Calculations on cubic F6 Fr2 Pt1 (space group Fm-3m) (in the Fr2NiF6 lattice) with MN12-SX yield a calculated band gap of 5.40 eV.